compound; space group; system; method; result
In3Ga4AlP8; Pm; +2.25% shear strain between [100] and [010]; DFT (PBEsol); calculated band gap 0.97 eV
diantimony tritelluride; No. 167; +2% uniaxial deformation along [11̄00], cell otherwise fixed; hybrid DFT (HSE06); "energy relative to the unstrained cell 0.211 meV/atom; uniaxial stress, positive in tension 0.250 GPa"